Compound  Symmetry  Functional  Result
cubic Mn2CrSn  No. 216  BLYP  DOS near EF (about ±0.2 eV) 1.556 states/eV per atom; average Fermi velocity 1.786 10⁵ m/s; electron spin polarization in an energy window around EF -44.43 %; largest local magnetic moment (spin contribution) 3.451 μB
cubic TaSn  No. 198  HSE06 hybrid DFT  DOS near EF (about ±0.2 eV) 0.275 states/eV per atom
MoFeIr2  I-4m2  DFT (PBEsol)  DOS near EF (about ±0.2 eV) 0.928 states/eV per atom; average Fermi velocity 3.885 10⁵ m/s; VRH shear modulus G 187.3 GPa; Hill Young's modulus EH 475.4 GPa; elastic modulus C11 513.5 GPa; elastic modulus C12 273.5 GPa
HfMoTi2N4  Pmmm  r²SCAN+D3(BJ)-ATM  DOS near EF (about ±0.2 eV) 0.432 states/eV per atom